At the r2SCAN meta-GGA level, an O atom (bonded to 1 In, 1 Ga and 2 Zn; 2.86 Å from the defect) at an O vacancy with one H 2.3 Å away (charge +1; as H on metal; the missing O was bonded to 1 In, 1 Ga and 2 Zn; the metals nearest to the vacant site are Ga at 2.0 Å, Zn at 2.2 Å, Zn at 2.4 Å, In at 3.0 Å and Ga at 3.1 Å) in a-InGaZnO4 (remark: not checked against measurements; a learned potential made the glass; without the cell's charged background, about 0.2 eV higher per unit of positive charge; with the core hole its sign may differ) shows an O 1s binding energy shift in the initial-state approximation, relative to the O mean in the pristine film of -0.34 eV and an initial-state O 1s core-level shift (CLS) from the same atom's binding energy in the pristine structure of -0.15 eV. At the r2SCAN meta-GGA level, an O atom (bonded to 3 In and 1 Ga; 2.57 Å from the defect) at an O vacancy with one H 6.8 Å away (charge +1; as H on metal; the missing O was bonded to 2 In, 1 Ga and 1 Zn; the metals nearest to the vacant site are Zn at 1.9 Å, In at 1.9 Å, Ga at 2.3 Å, In at 2.5 Å and In at 3.4 Å) in amorphous indium gallium zinc oxide with an atomic ratio of In:Ga:Zn = 3:2:1 (remark: not checked against measurements; a learned potential made the glass; includes a lasting rearrangement of the glass; without the cell's charged background, about 0.2 eV higher per unit of positive charge; with the core hole its sign may differ) shows an O 1s binding energy shift in the initial-state approximation, relative to the O mean in the pristine film of 0.54 eV and an initial-state O 1s core-level shift (CLS) from the same atom's binding energy in the pristine structure of 0.21 eV. According to r2SCAN meta-GGA, an O atom (bonded to 3 Zn; 2.91 Å from the defect) at an O vacancy with one H 3.7 Å away (charge -1; as H on metal; the missing O was bonded to 4 Zn; the metals nearest to the vacant site are Zn at 1.3 Å, Zn at 1.7 Å, Zn at 1.7 Å, Zn at 2.8 Å and In at 3.3 Å) in a-InZnO (In:Zn = 1:3) (remark: not checked against measurements; a learned potential made the glass; it may ionize in a larger cell; metals trap two of the electrons, and in HSE06 such forms are almost never as stable as charge +1; includes a lasting rearrangement of the glass; without the cell's charged background, about 0.2 eV higher per unit of positive charge; with the core hole its sign may differ) has an O 1s binding energy shift in the initial-state approximation, relative to the O mean in the pristine film of -0.68 eV and an initial-state O 1s core-level shift (CLS) from the same atom's binding energy in the pristine structure of -0.18 eV. At the r2SCAN meta-GGA level, an O atom (bonded to 2 In and 1 Ga; 2.62 Å from the defect) at interstitial H (charge -1; as H on metal; nearest metals In at 1.8 Å, In at 2.0 Å, Ga at 3.1 Å, Ga at 3.5 Å and Ga at 3.7 Å) in amorphous In-Ga oxide (In:Ga = 1:1) (remark: not checked against measurements; a learned potential made the glass; usually not the lowest form at this charge; without the cell's charged background, about 0.2 eV higher per unit of positive charge; with the core hole its sign may differ) shows an O 1s binding energy shift in the initial-state approximation, relative to the O mean in the pristine film of -0.47 eV and an initial-state O 1s core-level shift (CLS) from the same atom's binding energy in the pristine structure of -0.34 eV. According to r2SCAN meta-GGA, an O atom (bonded to 2 In and 2 Ga; 2.70 Å from the defect) at interstitial H (charge -1; as H on metal; nearest metals Ga at 1.7 Å, In at 2.2 Å, In at 2.8 Å, Ga at 2.9 Å and Ga at 3.1 Å) in amorphous In-Ga oxide (In:Ga = 2:1) (remark: not checked against measurements; a learned potential made the glass; the structure isn't a minimum in HSE06; usually not the lowest form at this charge; without the cell's charged background, about 0.2 eV higher per unit of positive charge; with the core hole its sign may differ) has an O 1s binding energy shift in the initial-state approximation, relative to the O mean in the pristine film of 0.63 eV and an initial-state O 1s core-level shift (CLS) from the same atom's binding energy in the pristine structure of 0.29 eV. At the r2SCAN meta-GGA level, an O atom (bonded to 2 In, 1 Ga and 1 Zn; 2.94 Å from the defect) at interstitial H (charge +1; as a hydroxyl; nearest metals In at 2.5 Å, In at 2.6 Å, In at 2.7 Å, Ga at 2.7 Å and Zn at 3.0 Å) in amorphous indium gallium zinc oxide with an atomic ratio of In:Ga:Zn = 5:1:6 (remark: not checked against measurements; a learned potential made the glass; without the cell's charged background, about 0.2 eV higher per unit of positive charge; with the core hole its sign may differ) shows an O 1s binding energy shift in the initial-state approximation, relative to the O mean in the pristine film of 0.04 eV and an initial-state O 1s core-level shift (CLS) from the same atom's binding energy in the pristine structure of -0.13 eV. According to r2SCAN meta-GGA, an O atom (bonded to 2 In and 2 Zn; 3.62 Å from the defect) at an O vacancy (charge 0; the missing O was bonded to 2 In, 1 Ga and 1 Zn; nearest metals In at 1.7 Å, In at 1.9 Å, Zn at 2.6 Å, Ga at 3.2 Å and Ga at 3.3 Å) in amorphous indium gallium zinc oxide with an atomic ratio of In:Ga:Zn = 5:1:3 (remark: not checked against measurements; a learned potential made the glass; with the core hole its sign may differ) has an O 1s binding energy shift in the initial-state approximation, relative to the O mean in the pristine film of 0.09 eV and an initial-state O 1s core-level shift (CLS) from the same atom's binding energy in the pristine structure of -0.16 eV. According to r2SCAN meta-GGA, an O atom (bonded to 1 In and 2 Ga; 3.25 Å from the defect) at interstitial H (charge +1; as a hydroxyl; nearest metals Ga at 2.4 Å, Ga at 2.6 Å, Ga at 2.7 Å, In at 2.8 Å and In at 2.9 Å) in a-InGaO (In:Ga = 1:5) (remark: not checked against measurements; a learned potential made the glass; without the cell's charged background, about 0.2 eV higher per unit of positive charge; with the core hole its sign may differ) has an O 1s binding energy shift in the initial-state approximation, relative to the O mean in the pristine film of -0.09 eV and an initial-state O 1s core-level shift (CLS) from the same atom's binding energy in the pristine structure of -0.04 eV. At the r2SCAN meta-GGA level, an O atom (bonded to 2 In and 2 Zn; to 2 In and 1 Zn without the defect; 3.84 Å from the defect) at interstitial H (charge -1; as H on metal; nearest metals In at 1.8 Å, Zn at 1.9 Å, Ga at 2.7 Å, Zn at 2.8 Å and In at 3.6 Å) in amorphous indium gallium zinc oxide with an atomic ratio of In:Ga:Zn = 2:1:2 (remark: not checked against measurements; a learned potential made the glass; usually not the lowest form at this charge; includes a lasting rearrangement of the glass; without the cell's charged background, about 0.2 eV higher per unit of positive charge; with the core hole its sign may differ) shows an O 1s binding energy shift in the initial-state approximation, relative to the O mean in the pristine film of -0.13 eV and an initial-state O 1s core-level shift (CLS) from the same atom's binding energy in the pristine structure of 0.11 eV. At the r2SCAN meta-GGA level, an O atom (bonded to 2 In and 2 Zn; 3.31 Å from the defect) at an O vacancy holding one H (charge +1; as H on metal; the missing O was bonded to 2 In and 2 Zn; nearest metals Zn at 2.0 Å, In at 2.1 Å, In at 2.4 Å, Zn at 2.5 Å and Zn at 3.5 Å) in amorphous indium gallium zinc oxide with an atomic ratio of In:Ga:Zn = 2:1:3 (remark: not checked against measurements; a learned potential made the glass; without the cell's charged background, about 0.2 eV higher per unit of positive charge; with the core hole its sign may differ) shows an O 1s binding energy shift in the initial-state approximation, relative to the O mean in the pristine film of 0.12 eV and an initial-state O 1s core-level shift (CLS) from the same atom's binding energy in the pristine structure of 0.12 eV. At the r2SCAN meta-GGA level, an O atom (bonded to 3 In and 1 Ga; to 2 In and 1 Ga without the defect; 3.19 Å from the defect) at an O vacancy with one H 2.6 Å away (charge -1; as H on metal; the missing O was bonded to 3 In; the metals nearest to the vacant site are In at 1.9 Å, In at 2.2 Å, In at 2.3 Å, In at 2.9 Å and Zn at 3.2 Å) in amorphous indium gallium zinc oxide with an atomic ratio of In:Ga:Zn = 10:1:1 (remark: not checked against measurements; a learned potential made the glass; it may ionize in a larger cell; metals trap two of the electrons, and in HSE06 such forms are almost never as stable as charge +1; without the cell's charged background, about 0.2 eV higher per unit of positive charge; with the core hole its sign may differ) shows an O 1s binding energy shift in the initial-state approximation, relative to the O mean in the pristine film of 0.43 eV and an initial-state O 1s core-level shift (CLS) from the same atom's binding energy in the pristine structure of 0.18 eV. According to r2SCAN meta-GGA, an O atom (bonded to 3 Ga and 1 Zn; to 2 Ga and 1 Zn without the defect; 2.51 Å from the defect) at an O vacancy (charge +2; the missing O was bonded to 3 Ga; nearest metals Ga at 1.9 Å, Ga at 2.8 Å, Ga at 2.9 Å, Ga at 3.1 Å and Ga at 3.6 Å) in a-GaZnO (Ga:Zn = 5:1) (remark: not checked against measurements; a learned potential made the glass; includes a lasting rearrangement of the glass; without the cell's charged background, about 0.2 eV higher per unit of positive charge; with the core hole its sign may differ) has an O 1s binding energy shift in the initial-state approximation, relative to the O mean in the pristine film of 0.67 eV and an initial-state O 1s core-level shift (CLS) from the same atom's binding energy in the pristine structure of 1.04 eV. At the r2SCAN meta-GGA level, an O atom (bonded to 4 In; 3.57 Å from the defect) at interstitial H (charge -1; as a hydroxyl; nearest metals In at 2.4 Å, In at 2.6 Å, In at 2.8 Å, In at 2.8 Å and In at 3.5 Å) in amorphous In-Ga oxide (In:Ga = 3:1) (remark: not checked against measurements; a learned potential made the glass; it may ionize in a larger cell; metals trap two of the electrons, and in HSE06 such forms are almost never as stable as charge +1; includes a lasting rearrangement of the glass; without the cell's charged background, about 0.2 eV higher per unit of positive charge; with the core hole its sign may differ) shows an O 1s binding energy shift in the initial-state approximation, relative to the O mean in the pristine film of 0.21 eV and an initial-state O 1s core-level shift (CLS) from the same atom's binding energy in the pristine structure of -0.06 eV. According to r2SCAN meta-GGA, an O atom (neighbours Ga at 1.84 Å (which has 4 O), In at 2.12 Å (5 O), In at 2.13 Å (6 O), In at 2.47 Å (6 O); 2.4 Å from the defect) at an O vacancy holding one H (charge +1; as H on metal; the missing O was bonded to 3 In; nearest metals In at 2.0 Å, In at 2.1 Å, In at 2.3 Å, Zn at 2.8 Å and Ga at 3.3 Å) in amorphous In-Ga-Zn oxide (In:Ga:Zn = 3:1:1) (remark: not checked against measurements; a learned potential made the glass; includes a lasting rearrangement of the glass; without the cell's charged background, about 0.2 eV higher per unit of positive charge; with the core hole its sign may differ) has an O 1s binding energy shift in the initial-state approximation, relative to the O mean in the pristine film of 0.45 eV and an initial-state O 1s core-level shift (CLS) from the same atom's binding energy in the pristine structure of 0.63 eV. According to r2SCAN meta-GGA, an O atom (bonded to 2 Ga and 1 Zn; 3.95 Å from the defect) at interstitial H (charge -1; as a hydroxyl; nearest metals Zn at 2.4 Å, Ga at 2.5 Å, Ga at 2.6 Å, Zn at 2.7 Å and Ga at 3.0 Å) in a-GaZnO (Ga:Zn = 1:1) (remark: not checked against measurements; a learned potential made the glass; metals trap two of the electrons; includes a lasting rearrangement of the glass; without the cell's charged background, about 0.2 eV higher per unit of positive charge; with the core hole its sign may differ) has an O 1s binding energy shift in the initial-state approximation, relative to the O mean in the pristine film of -0.55 eV and an initial-state O 1s core-level shift (CLS) from the same atom's binding energy in the pristine structure of -0.08 eV. According to r2SCAN meta-GGA, an O atom (bonded to 2 Ga and 2 Zn; 2.49 Å from the defect) at an O vacancy holding one H (charge -1; as H on metal; the missing O was bonded to 1 Ga and 3 Zn; nearest metals Ga at 1.7 Å, Zn at 1.9 Å, Zn at 2.1 Å, Zn at 2.3 Å and Ga at 3.5 Å) in amorphous Ga-Zn oxide (Ga:Zn = 1:2) (remark: not checked against measurements; a learned potential made the glass; metals trap two of the electrons, and in HSE06 such forms are almost never as stable as charge +1; without the cell's charged background, about 0.2 eV higher per unit of positive charge; with the core hole its sign may differ) has an O 1s binding energy shift in the initial-state approximation, relative to the O mean in the pristine film of 0.39 eV and an initial-state O 1s core-level shift (CLS) from the same atom's binding energy in the pristine structure of -0.35 eV.